First-principles data

Q: What does r2SCAN give for migration of the Ga_Y–V_Y pair in cubic yttrium oxide in No. 206 (bixbyite, charge state -3)?
A: The E_m (3D) is 2.27 eV and the highest transition state energy for dopant hopping is 1.59 eV.